Simulation summary

* YGa₃O₆ (space group R3, no. 146): GGA-PBE formation energy from the elements -2.18 eV atom⁻¹
* kesterite-type Cu₂ZnSnSe₄, +0.75% biaxial strain in the (001) plane: GGA-PBEsol strain perpendicular to the (001) plane -0.963 %